First-principles data

compound; symmetry; theory; largest persistent d-electron local moment in the paramagnet [μB]; instantaneous d-shell moment (maximum over sites) [μB]
hexagonal BaFe2Al9; P6/mmm; PBEsol+DMFT; 0.278; 1.618